{"formula": "BeCr2O4", "sg": "Pnma", "xc": "Boltzmann equation in r2SCAN+U", "remark": "without scattering by spins", "ratio of κ_ph along the most conductive direction to that along the least conductive (300 K, Boltzmann equation, r²SCAN+U)": 1.31, "κ_lat along the lowest-conductivity axis (T = 300 K, BTE, r²SCAN+U) [W m-1 K-1]": 40.55, "κ_l,avg at room temperature from r²SCAN+U [W m-1 K-1]": 47.72}
{"formula": "Co3ZnN", "sg": "Pm-3m", "case": "(111) surface", "xc": "r2SCAN", "specific surface energy [J/m2]": 1.8}
{"formula": "Ga4La3Zn4", "sg": "Immm", "xc": "r2SCAN", "net magnetic moment μ [μB per atom]": 0.0}
{"formula": "O8W2Zr", "sg": "C2/m", "xc": "HSE06", "theoretical minimum vertical gap between the valence and conduction bands [eV]": 4.89, "theoretical band-gap energy (incl. SOC) [eV]": 4.76, "observed": "O8W2Zr (P213): band gap = 4.0 eV (powder)"}